compound	system	functional	remark	energy difference between final and initial states, E_f − Ei [eV]
oxygen vacancy near the a-SiO2/β-Ga2O3(-201) interface	1.0 Å into the β-Ga2O3 from interface 1, total charge 0, reaction: the O vacancy + H2 → 2 H on its cations	RPBE	one path at one site in one model; a lower spin state wasn't relaxed; not checked against measurements	-2.88
regular Ga-O bond near the a-Al2O3/a-InGaZnO4 interface	2.3 Å into the amorphous InGaZnO4 from interface 1, total charge 0, reaction: among the atoms of Ga-O + HF, a step that breaks Ga-O and O-H and forms O-H	r2SCAN+rVV10	one path at one site in one model; not checked against measurements	-0.14